At the PBEsol level, Cd3ZnS2Se2 (space group R3m, No. 160) shows a lowest zone-centre optic mode frequency (negative when imaginary) of 28.75 1/cm.

At the LDA level, SiGe7 (space group P-4m2) (-2% uniaxial strain along [110]) shows a lowest zone-centre optic mode frequency (negative when imaginary) of 67.23 1/cm.

According to r²SCAN, TaNO (space group I41md, No. 109) (biaxially strained by -3% in the (001) plane) has a lowest zone-centre optic mode frequency (negative when imaginary) of 119.3 1/cm.

According to rev-vdW-DF2, wurtzite cadmium oxide has a lowest zone-centre optic mode frequency (negative when imaginary) of 44.90 1/cm.

At the rVV10+SOC level, AuCu I (+2% uniaxial deformation along [110]) shows a lowest zone-centre optic mode frequency (negative when imaginary) of 147.5 1/cm.

According to r²SCAN, C15 NbCr2 (space group Fd-3m, No. 227) (-1.6% uniaxial deformation along [001]) has a lowest zone-centre optic mode frequency (negative when imaginary) of 195.4 1/cm.

At the r²SCAN level, Zr2Ni2Sn (space group Cmmm) shows a lowest zone-centre optic mode frequency (negative when imaginary) of 93.01 1/cm.

At the MACE-MPA-0 (machine-learned potential) level, MnFeAl2 (space group P4/mmm) shows a lowest zone-centre optic mode frequency (negative when imaginary) of 182.6 1/cm.

According to SOGGA, the Mg-Sc-Ag-Ni compound MgScAgNi (space group F-43m, No. 216) has a lowest zone-centre optic mode frequency (negative when imaginary) of 97.42 1/cm.

According to PBEsol, AcHgO6I (space group P312, No. 149) (biaxially strained by +3% in the (10-10) plane) has a lowest zone-centre optic mode frequency (negative when imaginary) of 22.40 1/cm, a mean electronic dielectric constant ε∞ of 4.243 and a n_avg (long-wavelength limit, mean over directions) of 2.060.

According to PBEsol, Ti (titanium) (space group P6/mmm, No. 191) (-0.75% uniaxial deformation along [0001]) has a lowest zone-centre optic mode frequency (negative when imaginary) of 143.4 1/cm.

According to LDA, the W-Mo-Ir-Co compound WMoIrCo (space group Pmmm, No. 47) has a lowest zone-centre optic mode frequency (negative when imaginary) of 128.7 1/cm.

At the PBEsol level, Cu3TaSe2Te2 (space group Cmm2, No. 35) shows a lowest zone-centre optic mode frequency (negative when imaginary) of 64.55 1/cm, an isotropic average of the lattice thermal conductivity tensor at room temperature of 4.571 W/m·K and a directionally averaged lattice thermal conductivity at room temperature without isotope scattering of 4.624 W/m·K.

According to MACE-MPA-0 (machine-learned potential), Rb2KTlI4 (space group P2/m) has a lowest zone-centre optic mode frequency (negative when imaginary) of 23.19 1/cm.

According to PBEsol, Be2CuInS4 (space group I-42m) has a lowest zone-centre optic mode frequency (negative when imaginary) of 109.0 1/cm, a mean electronic dielectric constant ε∞ of 6.977, a n_avg (long-wavelength limit, mean over directions) of 2.641 and a signed birefringence (nε − nω) of 0.054.

According to PET-MAD-S 1.6 (machine-learned potential), the Ba-Ca-Li-Zn compound BaCaLi2Zn2 (space group P-3m1, No. 164) has a lowest zone-centre optic mode frequency (negative when imaginary) of 52.42 1/cm.

At the r²SCAN level, Ba6Se3TeS2 (space group C2/m, No. 12) shows a lowest zone-centre optic mode frequency (negative when imaginary) of 49.53 1/cm, a mean electronic dielectric constant ε∞ of 4.752 and a n_avg (long-wavelength limit, mean over directions) of 2.180.

At the BEEF-vdW level, the Hf-Zr-Al compound HfZrAl (space group P63/mmc, No. 194) shows a lowest zone-centre optic mode frequency (negative when imaginary) of 73.86 1/cm.

At the PBEsol level, Ge2SeTe (space group I-42d, No. 122) shows a lowest zone-centre optic mode frequency (negative when imaginary) of -77.19 1/cm.

Experimentally, SrSiO3 (monoclinic) at ambient pressure has a refractive index of 1.637 (at 589 nm, larger of two listed indices). According to SG4, SrSiO3 (space group Pm-3m) (at 5 GPa) has a lowest zone-centre optic mode frequency (negative when imaginary) of 257.5 1/cm, a mean electronic dielectric constant ε∞ of 3.960, a n_avg (long-wavelength limit, mean over directions) of 1.990 and a signed birefringence (nε − nω) of 0.000.

At the r²SCAN level, half-Heusler ScPdSb shows a lowest zone-centre optic mode frequency (negative when imaginary) of 167.7 1/cm.

According to PET-OMat-S (machine-learned potential), AlN (aluminum nitride) (space group P63/mmc, No. 194) has a lowest zone-centre optic mode frequency (negative when imaginary) of 177.8 1/cm.

At the PBEsol level, RbPI6 (space group C2/m, No. 12) shows a lowest zone-centre optic mode frequency (negative when imaginary) of 15.56 1/cm.

At the PBEsol level, the Co-Al compound Co5Al3 (space group Im-3m, No. 229) shows a lowest zone-centre optic mode frequency (negative when imaginary) of 129.6 1/cm.